DFT results

Crystal & Symmetry & Case & Method & Result & experiment \\
\hline
intermetallic Sr$_4$Ag & Fmmm, no. 69 & - & DFT-LDA & D(E) averaged from about 0.4 eV below to about 0.4 eV above E$_F$ 1.090 states/eV per atom & - \\
intermetallic V$_4$Co$_3$Pd$_3$ & Pm, no. 6 & - & DFT (PBEsol) & D(E) averaged from about 0.4 eV below to about 0.4 eV above E$_F$ 1.251 states/eV per atom; electron spin polarization in an energy window around E$_F$ 1.57 %; largest atomic spin magnetic moment 0.455 μ_B; mixing enthalpy with respect to Cmcm V$_2$Co$_3$ and Cmcm V$_2$Pd$_3$ 73.20 meV atom⁻¹ & - \\
Cr4Fe8AlGa3 & P-43m & - & DFT (r2SCAN) & D(E) averaged from about 0.4 eV below to about 0.4 eV above E$_F$ 0.850 states/eV per atom; electron spin polarization in an energy window around E$_F$ 22.47 %; largest atomic spin magnetic moment 2.770 μ_B; mixing enthalpy with respect to F-43m CrFe$_2$Al and F-43m CrFe$_2$Ga -0.880 meV atom⁻¹ & - \\
Zr$_4$SnC$_2$Sb & P-6m2, no. 187 & neutral H in an interstitial position, 32-atom cell & DFT (PBEsol) & D(E) averaged from about 0.4 eV below to about 0.4 eV above E$_F$ 0.405 states/eV per atom & - \\
intermetallic Mg$_5$AgZn$_2$ & Fmmm, no. 69 & - & TM & D(E) averaged from about 0.4 eV below to about 0.4 eV above E$_F$ 0.328 states/eV per atom & - \\
MnAu3 & Fmmm & neutral Mn-on-Au antisite (site 1 of 3), 32-atom cell & hybrid DFT (HSE06) & D(E) averaged from about 0.4 eV below to about 0.4 eV above E$_F$ 0.231 states/eV per atom; electron spin polarization in an energy window around E$_F$ -6.81 %; total spin moment m$_s$ of the cell 4.199 μ_B; largest atomic spin magnetic moment 4.579 μ_B & - \\
In$_6$As$_5$Sb & P-1, no. 2 & As-site Se (site 2 of 3), 1 in 10 & HSEsol & D(E) averaged from about 0.4 eV below to about 0.4 eV above E$_F$ 0.366 states/eV per atom & - \\
Ir2AuZn4 & Cmmm & - & HSE12 & D(E) averaged from about 0.4 eV below to about 0.4 eV above E$_F$ 0.204 states/eV per atom & - \\
Ti5S4 & I4/m & Cl substituting for S, 1 in 12 & hybrid DFT (HSE06) & D(E) averaged from about 0.4 eV below to about 0.4 eV above E$_F$ 0.499 states/eV per atom & - \\
Sr3Si5 & P31m & Sn substituting for Si (8-fold site), 1 in 15 & r²SCAN+D3(BJ)-ATM & D(E) averaged from about 0.4 eV below to about 0.4 eV above E$_F$ 0.291 states/eV per atom & - \\
intermetallic Nb$_{15}$Ru & Pm-3m, no. 221 & neutral Nb vacancy (site 2 of 4), 32-atom cell & HISS & D(E) averaged from about 0.4 eV below to about 0.4 eV above E$_F$ 0.902 states/eV per atom & - \\
zirconium niobium vanadium nitride (ZrNb$_4$VN$_6$) & R3, no. 146 & neutral N vacancy (site 1 of 2), 48-atom cell & DFT (r2SCAN) & D(E) averaged from about 0.4 eV below to about 0.4 eV above E$_F$ 0.340 states/eV per atom & - \\
intermetallic Mn$_6$IrCo & P-6m2, no. 187 & Co-site Zn, 1 in 6 & HISS & D(E) averaged from about 0.4 eV below to about 0.4 eV above E$_F$ 0.540 states/eV per atom & - \\
Ca$_2$ZnNSb & P4/mmm, no. 123 & neutral Ca vacancy, 30-atom cell & DFT (PBEsol) & D(E) averaged from about 0.4 eV below to about 0.4 eV above E$_F$ 0.210 states/eV per atom & - \\
Cu$_2$GeS$_3$ & Imm2, no. 44 & S-site Br (next to 2 Cu and 2 Ge), 1 in 15 & GAM & D(E) averaged from about 0.4 eV below to about 0.4 eV above E$_F$ 0.184 states/eV per atom & - \\
Sc5Si2Te & Fmmm & neutral Te-on-Sc antisite (9-fold site), 32-atom cell & MS1 & D(E) averaged from about 0.4 eV below to about 0.4 eV above E$_F$ 0.981 states/eV per atom & - \\
intermetallic Ta$_3$Nb$_2$ & I4/mmm, no. 139 & - & r²SCAN+SOC & D(E) averaged from about 0.4 eV below to about 0.4 eV above E$_F$ 1.336 states/eV per atom & - \\
Ag4AlGa & P321 & - & HSE12s & D(E) averaged from about 0.4 eV below to about 0.4 eV above E$_F$ 0.259 states/eV per atom & - \\
BaPtGe & P213 & - & DFT (PBEsol) & D(E) averaged from about 0.4 eV below to about 0.4 eV above E$_F$ 0.294 states/eV per atom & - \\
Heusler Co2MnGa & Fm-3m & - & DFT (r2SCAN) & D(E) averaged from about 0.4 eV below to about 0.4 eV above E$_F$ 0.785 states/eV per atom; electron spin polarization in an energy window around E$_F$ 10.19 %; largest atomic spin magnetic moment 3.003 μ_B & ordered moment = 3 μB (L21, for Mn) \\
intermetallic MnGa$_4$ & R-3m, no. 166 & Mn-site Cu, 1 in 6 & DFT (r2SCAN) & D(E) averaged from about 0.4 eV below to about 0.4 eV above E$_F$ 0.353 states/eV per atom; electron spin polarization in an energy window around E$_F$ 15.19 %; total spin moment m$_s$ of the cell 3.478 μ_B; largest atomic spin magnetic moment 2.327 μ_B & - \\
Hf5IrNi2 & Fmmm & neutral Ir-on-Ni antisite, 32-atom cell & DFT-LDA & D(E) averaged from about 0.4 eV below to about 0.4 eV above E$_F$ 0.992 states/eV per atom & - \\
titanium tungsten silicide (TiW$_4$Si$_{10}$) & I4/mmm, no. 139 & W-site Cr (site 1 of 2), 25% Cr & r²SCAN+SOC & D(E) averaged from about 0.4 eV below to about 0.4 eV above E$_F$ 0.191 states/eV per atom & - \\
Cu$_3$SbS$_4$ & P-43m, no. 215 & Cu-site Zn, 1 in 12 & DFT (r2SCAN) & D(E) averaged from about 0.4 eV below to about 0.4 eV above E$_F$ 0.270 states/eV per atom & - \\
intermetallic V$_2$MoAl & P4$_2$/mmc, no. 131 & Mo-site Re, 1 in 8 & DFT (r2SCAN) & D(E) averaged from about 0.4 eV below to about 0.4 eV above E$_F$ 1.073 states/eV per atom & - \\
Sn$_3$GeSi$_{10}$ & Cm, no. 8 & - & r²SCAN-L & D(E) averaged from about 0.4 eV below to about 0.4 eV above E$_F$ 0.082 states/eV per atom & - \\
intermetallic Hf$_2$Fe$_3$Sn & P6$_3$/mmc, no. 194 & - & r²SCAN+SOC & D(E) averaged from about 0.4 eV below to about 0.4 eV above E$_F$ 0.521 states/eV per atom; largest atomic spin magnetic moment 2.118 μ_B; maximum magnitude of the site-projected orbital moment 0.079 μ_B & - \\
intermetallic Nb$_5$Ru & C2/m, no. 12 & Nb-site Mo (site 1 of 3), 1 in 20 & hybrid DFT (HSE06) & D(E) averaged from about 0.4 eV below to about 0.4 eV above E$_F$ 0.639 states/eV per atom & - \\
Au3Cu7 & P-1 & neutral Cu vacancy (site 4 of 4), 30-atom cell & DFT (PBEsol) & D(E) averaged from about 0.4 eV below to about 0.4 eV above E$_F$ 0.288 states/eV per atom & - \\
palladium copper arsenide (Pd$_2$CuAs) & Fm-3m, no. 225 & Cu-site Li, 1 in 8 & BEEF-vdW & D(E) averaged from about 0.4 eV below to about 0.4 eV above E$_F$ 0.437 states/eV per atom & - \\
intermetallic Hf$_2$PtAl$_2$ & P4/mbm, no. 127 & neutral Hf-on-Pt antisite, 40-atom cell & hybrid DFT (HSE06) & D(E) averaged from about 0.4 eV below to about 0.4 eV above E$_F$ 0.385 states/eV per atom & - \\
intermetallic Sr$_2$Ni$_2$Pd$_4$Sn & C2, no. 5 & - & optB86b-vdW & D(E) averaged from about 0.4 eV below to about 0.4 eV above E$_F$ 0.648 states/eV per atom & - \\